First-principles data

| Crystal | Space group | Method | Hole deformation potential [eV] |
|---|---|---|---|
| SrLiSb | Pnma, no. 62 | strained cells' levels (r2SCAN, without spin-orbit coupling) | 1.8 |